tetragonal Fe8Mn (110) surface (I4/mmm), slab thickness = 11.8 Å / hybrid DFT (HSE06) / DOS near EF (about ±0.2 eV): 0.511 states/eV per atom / electron spin polarization in an energy window around EF: -61.64 % / largest local magnetic moment (spin contribution): 3.392 Bohr magnetons
tetragonal Na2PS4Tl (100) surface (I-42m), slab thickness = 3.5 Å / r2SCAN+rVV10 / ionization potential (IP): 5.81 eV
rhombohedral Cl6In2KLa (R3), S_Cl defect (site 2 of 2), 1 out of 18 / DFT-PBEsol / net spin magnetic moment per cell: 1 Bohr magnetons / largest local magnetic moment (spin contribution): 0.242 Bohr magnetons
orthorhombic HfLa2O7Zr (Imma), neutral Va_Hf defect, cell size N_atoms = 44 / HSE03 / calculated widest gap in the density of states around EF: 3.208 eV / calculated E_LUMO − E_HOMO: 0.626 eV / net spin magnetic moment per cell: 4 Bohr magnetons / largest local magnetic moment (spin contribution): 0.769 Bohr magnetons
monoclinic Ge2MoRu (P21) / PET-OMAD-S (machine-learned potential) / Hill-averaged shear modulus GH: 94.87 GPa / Hill-averaged Young's modulus: 244.0 GPa / maximum zone-centre vibrational frequency of the computational cell: 303.9 cm-1 / alloy formation enthalpy from the P213 parent compounds RuGe and MoGe: 18.34 meV per atom / Poisson's ratio νH in the Hill approximation: 0.286 / longitudinal sound speed in the polycrystalline material: 5.697 km/s
tetragonal Al2CoNi2 (001) surface (I4/mmm), slab thickness = 14.4 Å / DFT (r2SCAN) / WF: 4.76 eV
monoclinic FO3SeY (010) surface (P21/m), slab thickness = 7.0 Å / rev-vdW-DF2 / ionization potential (IP): 6.78 eV
trirutile O6Ta2V (100) surface, slab thickness = 7.1 Å / r2SCAN+rVV10 (remark: not the ground state) / net magnetization: 0.26 μB per atom
orthorhombic AlLa2Si (Amm2) / DFT (LDA) / DOS near EF (about ±0.4 eV): 0.878 states/eV per atom
hexagonal Al3Cu2Sc (P6/mmm), Hf_Sc defect, 25% Hf doping / DFT (r2SCAN) (remark: doubtful: the k-mesh, or the interpolation on it, may be too coarse) / DOS near EF (about ±0.4 eV): 0.288 states/eV per atom
tetragonal Au6CaGe2 (P4/mmm), Zn_Au defect (12-fold site), 1 out of 24 / DFT (r2SCAN) / lattice parameter along the a axis: 4.460 Å / unit cell dimension c: 8.641 Å / mean distance between the dopant and its 12 nearest neighbours: 2.924 Å / volume change per atom: -0.522 %
rhombohedral MgO6RhSr2 (R-3), S_O defect, 1 out of 18 / OFR2 (remark: not the ground state; doubtful: it includes the strain energy of another functional's geometry) / substitution energy: 2.30 eV